Computed values

crystal; symmetry; system; theory; remark; result
SrHN; I4mm; -; r2SCAN; -; hole conductivity effective mass (directional harmonic mean) 0.889 m₀
Na2Ga2SeTe3; C2; -; LDA; -; hole conductivity effective mass (directional harmonic mean) 0.358 m₀
ZnAlAsO; Pca21; -; AK13; -; hole conductivity effective mass (directional harmonic mean) 0.833 m₀
BaPtWO6; P312; -; r2SCAN; -; hole conductivity effective mass (directional harmonic mean) 1.406 m₀
PbHg2MgTeS3; P1; -; r2SCAN; doubtful; hole conductivity effective mass (directional harmonic mean) 1.175 m₀
Cs2K2OCl2; I4/mmm; -; MS-B86bl; doubtful; hole conductivity effective mass (directional harmonic mean) 2.054 m₀
Ba2MgBi2; Cmc21; -; PBEsol; -; "hole conductivity effective mass (directional harmonic mean) 0.188 m₀; G_Hill 15.70 GPa; Hill Young's modulus E_H 39.83 GPa; polycrystalline Poisson's ratio ν (Hill average) 0.268; speed of sound (longitudinal, polycrystalline) 2.848 km s⁻¹"
BaAl2S4; I422; -; optB88-vdW; -; "hole conductivity effective mass (directional harmonic mean) 1.674 m₀; G_Hill 21.29 GPa; Hill Young's modulus E_H 53.49 GPa; C11 59.98 GPa; C12 19.74 GPa"
CdZn4Te5; Imm2; -; r2SCAN; -; hole conductivity effective mass (directional harmonic mean) 0.271 m₀
CaPb4Se4S; I4/m; -; PBEsol; -; "hole conductivity effective mass (directional harmonic mean) 0.254 m₀; G_Hill 29.81 GPa; Hill Young's modulus E_H 75.69 GPa; C11 119.4 GPa; C12 29.57 GPa; C13 14.14 GPa"
BeAg2SiS4; I-42m; -; PBEsol; doubtful; hole conductivity effective mass (directional harmonic mean) 0.474 m₀
RbKCa2P2; P4mm; -; r2SCAN; -; hole conductivity effective mass (directional harmonic mean) 1.104 m₀
GeSiS4; I-4; -; TASK; -; hole conductivity effective mass (directional harmonic mean) 1.307 m₀
MgIn2SnAs4; I-42m; -; SCAN+rVV10; -; hole conductivity effective mass (directional harmonic mean) 0.094 m₀
Li4NCl; R-3m; +0.5% (0001) biaxial strain; rev-vdW-DF2; doubtful; hole conductivity effective mass (directional harmonic mean) 0.965 m₀
BaPtH4; Immm; -; LDA; -; hole conductivity effective mass (directional harmonic mean) 0.476 m₀